r2SCAN meta-GGA run on Rh8Eu3B6 in Fmmm finished: bulk modulus K = 184 GPa